- SiH2(NEt2)2 adsorbed on hydroxylated α-Al2O3(0001), with 15.3 bridging OH per nm², non-dissociative adsorption, θ = 0.73 nm⁻²: rev-vdW-DF2//r2SCAN+rVV10 (remark: not checked against measurements) adsorption energy (negative if bound) -0.73 eV